Computed values

| Crystal | Symmetry | System | Method | Remark | Result |
|---|---|---|---|---|---|
| Ti3Pd5 | P4/mmm | +2.4% uniaxial strain along [100] | optB88-vdW | - | N(E) within ~0.2 eV of EF 0.728 states/eV per atom |
| Fe3Hf4Rh | P4/mmm, #123 | - | GGA-PBEsol | without LO-TO splitting | highest optical phonon frequency at Γ 228 cm⁻¹ |
| LiS3Ta | Pnma, #62 | +1% biaxial strain in the (010) plane | PET-OMAD-S (machine-learned potential) | - | energy relative to the unstrained structure 0.951 meV/atom; average of the two in-plane principal stresses (tension taken as positive) 0.900 GPa |
| AlPdTcTi | F-43m, #216 | - | PET-OMat-S (machine-learned potential) | - | Voigt–Reuss–Hill shear modulus 89.14 GPa; VRH-averaged elastic modulus E 229.6 GPa; single-crystal elastic constant C11 296.0 GPa; single-crystal elastic constant C12 122.6 GPa; single-crystal elastic constant C44 90.79 GPa; Hill-averaged Poisson ratio 0.288 |
| RuV6W | P4/mmm, #123 | - | MS-PBEl | doubtful: it includes the strain energy of another functional's geometry | formation energy -0.22 eV/atom |
| CuFSSr | P4/nmm, #129 | - | WC | doubtful: it includes the strain energy of another functional's geometry | formation energy -2.13 eV/atom |
| Br5In2K3 | I4/mmm, #139 | - | r²SCAN | - | volume per atom 36.2 Å^3/atom |
| Co3FeNi3 | Cm, #8 | - | GGA-PBEsol | - | net magnetic moment μ 1.34 μB/atom |
| In3Al3P4As2 | P3m1 | +3% biaxial strain in the (0001) plane | PBEsol+D3 | - | electron effective mass 0.08 mₑ |
| Ti12CO3N2 | Cmm2 | at 10 GPa | r²SCAN | - | lattice parameter a 6.892 Å; lattice parameter b 6.899 Å; lattice constant c 8.946 Å; volumetric mass density 5.172 g/cm3; average nearest-neighbor distance 2.029 Å; shortest Ti–X distance (X in the first shell) 2.007 Å |
| C18H18Br2N2O2 | P-1, #2 | - | r2SCAN+D3(BJ) | - | calculated VBM–CBM gap 3.67 eV |
| Cu2MgSe4Ti | I-4, #82 | - | HSE | - | volume per atom 23.1 Å^3/atom |